Crystal	System	Method	Remark	Indium-115 quadrupolar coupling C_Q [MHz]
amorphous mixed oxide of indium, gallium and zinc in the atomic proportions 5:1:6	In atom (bonded to 5 O and 1 H; to 5 O without the defect; 1.90 Å from the defect) at interstitial H (charge -1; as H on metal; nearest metals In at 1.9 Å, In at 1.9 Å, In at 2.8 Å, Zn at 3.0 Å and Zn at 3.2 Å)	HSE06 on r2SCAN geometries	such values missed their lab check, which had only other elements; a learned potential made the glass; usually not the lowest form at this charge; the sign means little, as η is near 1	-101